BiPS4 (Ibca, #73)
functional: optB86b-vdW
ΔHf: -0.3 eV per atom